Calculated properties

MACE-MPA-0 (machine-learned potential) predicts that tetragonal Hf4MoGa (P4/mcc) has a K0 of 137 GPa.

r2SCAN predicts that monoclinic La2Mo4O15 (P2_1/c) ((001) plane strained biaxially by +0.5%) has a strain energy of 0.195 meV atom⁻¹ and a mean in-plane normal stress in the tension-positive convention of 0.446 GPa.

AM05 gives cubic Ti2Ru6C (Fm-3m) a DOS within ~0.2 eV of EF of 1.003 states/eV per atom.

PBEsol predicts that monoclinic Y2C3N6 (C2/m) ((001) plane strained biaxially by -2.4%) has a calculated min. direct gap of 2.469 eV.